First-principles data

compound	system	method	remark	initial-state shift in the 1s binding energy of one carbon atom caused by the defect centered 0.0 Å away [eV]	mean initial-state Si 2p core-electron binding energy shift (ΔCEBE) induced by the defect on 3 atoms lying 1.9 Å from its centre [eV]	mean initial-state C 1s core-electron binding energy shift (ΔCEBE) induced by the defect on 2 atoms lying 2.9 Å from its centre [eV]	initial-state shift in the 2p binding energy of one silicon atom caused by the defect centered 2.9 Å away [eV]	initial-state shift in the 1s binding energy of one carbon atom caused by the defect centered 3.0 Å away [eV]	mean initial-state C 1s core-electron binding energy shift (ΔCEBE) induced by the defect on 6 atoms lying 3.1 Å from its centre [eV]
polar-face SiO2/4H-SiC interface model 4	C dangling bond (backed by three Si) (charge 0; spin moment 1 μB; 0.9 Å into the 4H-SiC from the interface at the C face (000-1) of 4H-SiC; nearest its centre are C at 0.0 Å, Si at 1.9 Å and Si at 1.9 Å) in a stack	PBEsol on HSE06 geometries	atoms' shifts narrowly missed their lab check; one small model of the interface	0.40	-0.05	0.06	0.02	0.02	0.00